With DFT-HSE06, we obtain for Pt on Si's site next to Sn on Si's site in diamond cubic Si (Fd-3m) (charge -1, spin 1/2, about C1 symmetry, nucleus: Si with 1 Pt at 2.31 Å and 3 Si at 2.33 to 2.37 Å, 2.31 Å from the atom with the most spin) (remark: sensitive to the k-mesh; rough, as it's sensitive to the k-mesh; the isotropic part lacks core polarization) an isotropic hyperfine constant a(²⁹Si) of -119 MHz and a b(²⁹Si) (A∥ = a + 2b) of -18.3 MHz.